DFT results

| compound | symmetry | functional | volume [Å³ per atom] |
|---|---|---|---|
| AgCo4 | R-3m, no. 166 | MACE-MPA-0 (machine-learned potential) | 12 |